Relaxed structures from a DFT study of Cl on C's site in SiC (P63mc); 4H polytype, hexagonal (h) C site

They can include metastable forms, forms that only their symmetry keeps from distorting, and reference structures, such as a clean host or a free molecule. Many lattices were held, and may come from another functional.

A supercell with the defect (35 C, 1 Cl and 36 Si atoms, charge -1), relaxed in r2SCAN:
72
Lattice="9.228 0 0 4.614 7.9917 0 0 0 10.0714" pbc="T T T"
Si 9.228 1.779 1.776
C 3.076 0.009 1.878
C 6.152 0.008 1.878
C 1.595 2.704 1.897
C 4.614 2.657 1.879
C 7.632 2.704 1.896
C 6.152 5.331 1.885
C 9.227 5.325 1.897
C 12.304 5.331 1.885
C 4.614 7.928 1.876
Si 3.078 1.787 2.503
Si 6.149 1.787 2.503
Si 4.614 4.433 2.501
Si 7.675 4.446 2.524
Si 10.781 4.446 2.524
Si 6.149 7.105 2.504
Si 9.228 7.11 2.507
Si 12.306 7.105 2.504
C 3.084 1.772 4.414
C 6.143 1.773 4.413
Cl 9.228 1.77 4.42
C 4.614 4.391 4.38
C 7.675 4.478 4.423
C 10.781 4.478 4.423
C 6.208 7.115 4.373
C 9.228 7.117 4.398
C 12.246 7.114 4.373
Si 4.614 2.665 5.04
Si 9.228 5.35 5.039
Si 7.693 7.983 5.034
Si 10.762 7.984 5.034
Si 1.773 2.825 5.135
Si 7.455 2.825 5.135
Si 3.168 5.373 5.086
Si 6.06 5.373 5.086
Si 4.614 7.33 5.283
C 1.55 2.671 6.939
C 4.613 2.665 6.927
C 7.678 2.672 6.939
C 9.228 5.346 6.908
C 7.694 7.984 6.908
C 10.762 7.986 6.907
C 9.228 0.024 6.988
C 6.182 5.304 6.964
C 12.273 5.304 6.964
Si 1.549 0.879 7.549
Si 7.678 0.879 7.549
Si 9.228 3.585 7.546
Si 4.614 6.19 7.529
Si 4.614 0.883 7.552
Si 3.086 3.56 7.604
Si 6.141 3.56 7.604
Si 7.692 6.209 7.566
Si 10.763 6.209 7.566
C 1.572 0.867 9.407
C 4.614 0.885 9.438
C 7.655 0.868 9.407
C 9.228 3.597 9.4
C 4.614 6.206 9.437
C 3.071 3.538 9.462
C 6.158 3.539 9.462
C 7.692 6.218 9.456
C 10.764 6.217 9.456
Si 9.228 0.036 10.047
Si 3.078 0.003 10.059
Si 6.149 0.002 10.059
Si 7.753 2.628 10.07
Si 10.703 2.628 10.07
Si 4.614 2.659 10.068
Si 3.086 5.324 10.067
Si 6.142 5.324 10.067
Si 9.228 5.331 10.069

A supercell with the defect (127 C, 1 Cl and 128 Si atoms, charge -1), relaxed in r2SCAN:
256
Lattice="12.304 0 0 6.152 10.6556 0 0 0 20.1428" pbc="T T T"
Si 10.761 7.992 0
Si 13.845 7.992 0
Si 12.305 1.776 1.774
C 3.075 0.008 1.88
C 6.152 0.001 1.887
C 9.228 0.008 1.88
C 1.598 2.702 1.888
C 4.619 2.665 1.884
C 7.685 2.665 1.884
C 10.705 2.702 1.888
C 6.152 5.323 1.874
C 9.224 5.336 1.886
C 12.304 5.326 1.893
C 15.384 5.336 1.886
C 4.613 7.991 1.881
C 7.691 7.991 1.881
C 10.764 7.994 1.89
C 13.843 7.994 1.89
C 6.152 10.587 1.885
Si 3.082 1.787 2.506
Si 6.153 1.779 2.504
Si 9.224 1.787 2.506
Si 4.615 4.442 2.508
Si 7.69 4.442 2.508
Si 10.753 4.445 2.508
Si 13.856 4.445 2.508
Si 6.153 7.1 2.507
Si 9.221 7.109 2.52
Si 12.305 7.108 2.517
Si 15.388 7.109 2.52
Si 7.689 9.766 2.514
Si 10.764 9.773 2.515
Si 13.845 9.773 2.515
Si 16.92 9.766 2.514
C 3.098 1.777 4.42
C 6.154 1.774 4.409
C 9.21 1.777 4.42
Cl 12.306 1.777 4.423
C 4.616 4.439 4.413
C 7.692 4.439 4.413
C 10.76 4.477 4.42
C 13.852 4.477 4.42
C 6.154 7.064 4.388
C 9.22 7.115 4.418
C 12.306 7.114 4.415
C 15.392 7.115 4.418
C 7.75 9.763 4.39
C 10.77 9.776 4.414
C 13.842 9.776 4.414
C 16.862 9.763 4.39
Si 4.641 2.672 5.042
Si 7.665 2.672 5.042
Si 6.153 5.326 5.033
Si 3.102 5.366 5.041
Si 9.204 5.366 5.041
Si 10.757 7.996 5.035
Si 13.853 7.996 5.035
Si 9.233 10.648 5.047
Si 15.377 10.648 5.047
Si 12.305 10.65 5.037
Si 1.782 2.817 5.141
Si 10.524 2.817 5.141
Si 12.305 5.354 5.051
Si 4.665 7.997 5.074
Si 7.641 7.997 5.074
Si 6.153 9.982 5.293
C 6.152 0.002 6.926
C 4.62 2.664 6.932
C 7.685 2.664 6.932
C 3.079 5.325 6.932
C 6.152 5.327 6.931
C 9.225 5.325 6.932
C 12.304 5.335 6.933
C 10.77 7.995 6.926
C 13.839 7.995 6.926
C 9.228 10.653 6.933
C 15.381 10.653 6.933
C 12.304 0.033 7.002
C 1.554 2.678 6.953
C 10.75 2.678 6.953
C 7.727 7.962 6.962
C 16.881 7.962 6.962
Si 6.151 8.849 7.499
Si 1.539 0.884 7.571
Si 4.616 0.885 7.56
Si 7.687 0.885 7.56
Si 10.764 0.884 7.571
Si 3.101 3.567 7.583
Si 6.151 3.555 7.566
Si 9.202 3.567 7.583
Si 12.303 3.567 7.566
Si 4.608 6.212 7.574
Si 7.695 6.212 7.574
Si 10.758 6.224 7.56
Si 13.848 6.224 7.56
Si 9.231 8.867 7.569
Si 12.303 8.879 7.551
Si 15.376 8.867 7.569
C 6.15 8.863 9.444
C 12.302 8.877 9.448
C 1.541 0.888 9.457
C 4.613 0.886 9.453
C 7.687 0.886 9.453
C 10.759 0.888 9.457
C 6.15 3.548 9.457
C 12.302 3.549 9.451
C 3.078 3.551 9.463
C 9.222 3.551 9.463
C 4.614 6.205 9.464
C 7.686 6.205 9.464
C 10.762 6.214 9.452
C 13.842 6.214 9.452
C 9.227 8.879 9.459
C 15.377 8.879 9.459
Si 1.538 2.659 10.079
Si 4.617 2.66 10.081
Si 7.685 2.66 10.081
Si 10.764 2.659 10.079
Si 3.077 5.33 10.083
Si 6.151 5.324 10.086
Si 9.224 5.33 10.083
Si 12.303 5.33 10.074
Si 4.621 7.99 10.072
Si 7.681 7.99 10.072
Si 10.764 7.993 10.075
Si 13.842 7.993 10.075
Si 6.151 10.639 10.063
Si 9.229 10.653 10.079
Si 12.303 10.653 10.073
Si 15.377 10.653 10.079
C 3.077 0 11.962
C 6.152 -0.001 11.957
C 9.226 0 11.962
C 1.538 2.664 11.96
C 4.615 2.663 11.963
C 7.689 2.663 11.963
C 10.766 2.664 11.96
C 3.075 5.327 11.965
C 6.152 5.325 11.968
C 9.228 5.327 11.965
C 12.304 5.327 11.958
C 4.613 7.989 11.962
C 7.691 7.989 11.962
C 10.766 7.99 11.959
C 13.841 7.99 11.959
C 6.152 10.653 11.954
Si 3.077 1.775 12.592
Si 6.153 1.774 12.594
Si 9.228 1.775 12.592
Si 12.305 1.773 12.589
Si 4.615 4.44 12.597
Si 7.691 4.44 12.597
Si 10.767 4.441 12.592
Si 13.842 4.441 12.592
Si 6.153 7.105 12.594
Si 9.229 7.105 12.593
Si 12.305 7.106 12.589
Si 15.381 7.105 12.593
Si 7.69 9.766 12.589
Si 10.768 9.767 12.589
Si 13.841 9.767 12.589
Si 16.92 9.766 12.589
C 3.079 1.778 14.479
C 6.154 1.776 14.482
C 9.229 1.778 14.479
C 12.306 1.777 14.476
C 4.615 4.441 14.485
C 7.693 4.441 14.485
C 10.768 4.443 14.479
C 13.843 4.443 14.479
C 6.154 7.105 14.484
C 9.231 7.106 14.482
C 12.306 7.108 14.476
C 15.381 7.106 14.482
C 7.693 9.768 14.477
C 10.771 9.767 14.476
C 13.841 9.767 14.476
C 16.919 9.768 14.477
Si 0.001 0 15.103
Si 1.539 2.665 15.104
Si 4.615 2.664 15.108
Si 7.691 2.664 15.108
Si 10.767 2.665 15.104
Si 6.153 5.329 15.11
Si 9.23 5.329 15.109
Si 12.305 5.334 15.1
Si 15.379 5.329 15.109
Si 4.614 7.993 15.108
Si 7.692 7.993 15.108
Si 10.768 7.993 15.107
Si 13.842 7.993 15.107
Si 9.233 10.654 15.098
Si 12.305 10.654 15.106
Si 15.377 10.654 15.098
C 0 -0.001 16.98
C 1.539 2.666 16.981
C 4.615 2.663 16.988
C 7.69 2.663 16.988
C 10.765 2.666 16.981
C 6.152 5.328 16.992
C 9.229 5.329 16.99
C 12.304 5.339 16.974
C 15.379 5.329 16.99
C 7.692 7.992 16.988
C 10.767 7.993 16.991
C 13.841 7.993 16.991
C 16.917 7.992 16.988
C 9.236 10.652 16.972
C 12.304 10.654 16.99
C 15.372 10.652 16.972
Si 1.547 0.883 17.605
Si 4.613 0.887 17.62
Si 7.69 0.887 17.62
Si 10.756 0.883 17.605
Si 3.075 3.552 17.628
Si 6.151 3.55 17.624
Si 9.227 3.552 17.628
Si 12.303 3.564 17.605
Si 4.612 6.216 17.626
Si 7.69 6.216 17.626
Si 10.766 6.216 17.623
Si 13.84 6.216 17.623
Si 6.151 8.879 17.626
Si 9.228 8.881 17.622
Si 12.303 8.88 17.627
Si 15.379 8.881 17.622
C 1.571 0.867 19.469
C 4.617 0.887 19.512
C 7.683 0.887 19.512
C 10.728 0.867 19.469
C 3.067 3.546 19.507
C 6.15 3.548 19.512
C 9.233 3.546 19.507
C 12.302 3.596 19.468
C 4.61 6.216 19.515
C 7.69 6.216 19.515
C 10.763 6.219 19.517
C 13.841 6.219 19.517
C 6.15 8.886 19.502
C 9.228 8.877 19.515
C 12.302 8.879 19.52
C 15.376 8.877 19.515
Si 3.078 0.001 20.126
Si 6.151 0.004 20.138
Si 9.224 0.001 20.126
Si 12.303 0.06 20.128
Si 10.825 2.632 20.127
Si 13.781 2.632 20.127
Si 4.604 2.667 20.131
Si 7.698 2.667 20.131
Si 3.074 5.318 20.135
Si 6.151 5.325 20.131
Si 9.228 5.318 20.135
Si 12.303 5.331 20.13
Si 4.621 7.999 20.135
Si 7.681 7.999 20.135

A supercell with the defect (35 C, 1 Cl and 36 Si atoms, charge -1), relaxed in HSE06 with r2SCAN's correction to the forces for the k-mesh:
72
Lattice="9.2062 0 0 4.6031 7.9728 0 0 0 10.0483" pbc="T T T"
Si 7.728 2.623 -0.001
Si 10.677 2.622 -0.001
Si 9.203 5.317 0
Si 9.209 1.777 1.776
C 3.069 0.009 1.875
C 6.137 0.008 1.875
C 1.592 2.698 1.893
C 4.603 2.65 1.876
C 7.613 2.698 1.893
C 6.138 5.319 1.881
C 9.206 5.313 1.895
C 12.274 5.318 1.881
C 4.603 7.909 1.871
Si 3.074 1.785 2.499
Si 6.137 1.785 2.499
Si 4.606 4.425 2.496
Si 7.659 4.439 2.519
Si 10.758 4.439 2.519
Si 6.138 7.09 2.498
Si 9.208 7.096 2.503
Si 12.279 7.09 2.499
C 3.084 1.774 4.404
C 6.135 1.774 4.404
Cl 9.214 1.771 4.412
C 4.61 4.388 4.37
C 7.664 4.475 4.413
C 10.761 4.474 4.413
C 6.2 7.104 4.363
C 9.212 7.107 4.389
C 12.224 7.103 4.364
Si 4.606 2.663 5.029
Si 9.209 5.342 5.028
Si 7.678 7.968 5.024
Si 10.739 7.969 5.024
Si 1.771 2.822 5.124
Si 7.442 2.822 5.124
Si 3.16 5.363 5.073
Si 6.052 5.363 5.073
Si 4.606 7.32 5.271
C 1.547 2.665 6.925
C 4.603 2.659 6.911
C 7.661 2.666 6.925
C 6.167 5.293 6.948
C 9.207 5.334 6.894
C 12.246 5.293 6.947
C 7.676 7.966 6.893
C 10.737 7.968 6.893
C 9.207 0.023 6.975
Si 1.544 0.875 7.534
Si 4.601 0.88 7.536
Si 7.658 0.876 7.534
Si 9.205 3.575 7.531
Si 4.601 6.173 7.515
Si 6.124 3.55 7.586
Si 3.077 3.55 7.587
Si 7.672 6.193 7.55
Si 10.736 6.194 7.55
C 1.561 0.862 9.388
C 4.597 0.878 9.417
C 7.631 0.862 9.389
C 3.058 3.525 9.441
C 6.137 3.525 9.441
C 9.201 3.584 9.382
C 4.596 6.185 9.416
C 7.667 6.199 9.436
C 10.732 6.198 9.435
Si 3.068 0.001 10.037
Si 6.131 0 10.037
Si 9.203 0.03 10.023
Si 4.6 2.651 10.046
Si 3.075 5.309 10.045
Si 6.125 5.309 10.045

A supercell with the defect (35 C, 1 Cl and 36 Si atoms, charge -1), relaxed in PBEsol with r2SCAN's correction to the forces for the k-mesh:
72
Lattice="9.2371 0 0 4.6185 7.9995 0 0 0 10.0796" pbc="T T T"
Si 9.232 5.333 0
Si 9.239 1.78 1.799
C 3.08 0.008 1.883
C 6.158 0.007 1.882
C 1.595 2.705 1.896
C 4.617 2.661 1.883
C 7.64 2.705 1.893
C 6.159 5.336 1.886
C 9.237 5.331 1.899
C 12.315 5.335 1.886
C 4.619 7.934 1.878
Si 3.085 1.79 2.508
Si 6.156 1.79 2.506
Si 4.621 4.442 2.504
Si 7.687 4.453 2.521
Si 10.793 4.453 2.524
Si 6.16 7.112 2.505
Si 9.241 7.119 2.513
Si 12.32 7.112 2.506
C 3.096 1.777 4.417
C 6.154 1.779 4.414
Cl 9.243 1.768 4.422
C 4.626 4.415 4.388
C 7.698 4.49 4.421
C 10.793 4.488 4.422
C 6.224 7.123 4.38
C 9.246 7.13 4.404
C 12.268 7.123 4.382
Si 4.623 2.676 5.047
Si 9.243 5.361 5.046
Si 7.71 7.997 5.043
Si 10.775 7.998 5.043
Si 1.787 2.832 5.146
Si 7.45 2.836 5.148
Si 3.15 5.371 5.079
Si 6.096 5.369 5.079
Si 4.624 7.372 5.278
C 4.617 2.668 6.933
C 9.238 5.351 6.916
C 7.703 7.994 6.917
C 10.772 7.997 6.918
C 9.238 0.023 6.995
C 1.552 2.674 6.951
C 7.688 2.675 6.952
C 6.184 5.318 6.961
C 12.29 5.317 6.962
Si 4.617 6.196 7.544
Si 1.549 0.88 7.561
Si 4.616 0.884 7.561
Si 7.684 0.881 7.558
Si 3.09 3.564 7.605
Si 6.143 3.565 7.603
Si 9.235 3.584 7.557
Si 7.697 6.215 7.573
Si 10.772 6.216 7.573
C 1.563 0.865 9.424
C 4.611 0.88 9.449
C 7.659 0.865 9.423
C 9.23 3.588 9.418
C 4.61 6.204 9.445
C 3.069 3.538 9.469
C 6.152 3.538 9.467
C 7.691 6.217 9.464
C 10.768 6.216 9.464
Si 9.233 0.023 10.055
Si 7.74 2.637 10.074
Si 10.723 2.635 10.076
Si 4.614 2.659 10.078
Si 3.082 5.326 10.077
Si 6.146 5.327 10.077
Si 7.695 7.998 10.071
Si 10.77 7.998 10.071
